Simulation summary

unsupported (100) nanosheet comprising 4 cationic layers of antipolar Pbca-HfO2, indexed on a 10.0 × 5.2 × 5.0 Å cell, bare by PBEsol on r2SCAN+rVV10 geometries (remark: not checked against measurements; it may have no barrier to the lower form; only metastable) → surface energy (mean of both faces) 1.94 J/m2, energy with respect to the bulk monoclinic (P21/c) phase 839.6 meV per cation, absolute electrostatic potential energy difference between the vacuum regions on either side of the slab 0.00 eV
vacuum-separated ZrO2 (100) slab containing 6 cation layers and constructed from the monoclinic structure (space group P21/c), 1×2 cell, bare by r2SCAN+rVV10 (remark: not checked against measurements) → surface energy (mean of both faces) 1.95 J/m2, energy with respect to the bulk monoclinic (P21/c) phase 562.1 meV per cation, absolute electrostatic potential energy difference between the vacuum regions on either side of the slab 0.00 eV
isolated slab with 12 metal-atom layers built from bulk ferroelectric Pca21 Hf0.5Zr0.5O2 in the (001) orientation, polar axis c, Hf and Zr in alternate planes, with 2 H2O taken up on each face and 1 × (H⁺ taken off on the positive face and H⁺ added on the negative face) per 26 Å² cell by one-shot HSE06 on r2SCAN+rVV10 orbitals and geometries (remark: not checked against measurements) → surface energy (mean of both faces, relative to the crystal and free H2O at 0 K) -0.09 J/m2, formation energy relative to monoclinic P21/c bulk and gas-phase H2O at 0 K 54.6 meV per cation, energy of the parent bulk crystal relative to the bulk monoclinic (P21/c) phase 66.7 meV per cation
a free-standing (100) film of 8 cation layers cut from rock salt (Fm-3m) MgO, 2×2 cell, with 2 HF taken up on each face per 35 Å² cell by r2SCAN+rVV10 (remark: not checked against measurements) → surface energy (mean of both faces, relative to the crystal and free HF at 0 K) -0.01 J/m2, energy relative to the bulk rock salt (Fm-3m) phase and free HF at 0 K -1.5 meV per cation, total-energy change on adsorption per HF added to the pristine slab (negative if stabilizing) -1.417 eV
a free-standing (0001) film of 5 cation layers cut from α (corundum, R-3c) Ga2O3, indexed on a 5.0 × 5.0 × 13.4 Å cell, bare by LDA on r2SCAN+rVV10 geometries (remark: not checked against measurements) → surface energy (mean of both faces) 1.30 J/m2, energy relative to the bulk β (C2/m) phase 343.2 meV per cation, energy of the crystal that it was cut from relative to the bulk β (C2/m) phase -6.1 meV per cation, absolute electrostatic potential energy difference between the vacuum regions on either side of the slab 0.00 eV
platinum dialuminide (3 3 1) (Fm-3m), outer planes as cut: Al/Pt/Al/Al at depths of 0.0/0.3/0.7/1.4 Å by RPBE//rev-vdW-DF2 (remark: not checked against measurements) → surface energy 1.22 J/m2
scandium monosilicide (0 1 0) (Cmcm), outer planes as cut: Sc/Si/Si/Sc at depths of 0.0/0.6/2.2/2.7 Å, axes: 4.0 × 9.9 × 3.7 Å by RPBE//rev-vdW-DF2 (remark: not checked against measurements) → surface energy 1.03 J/m2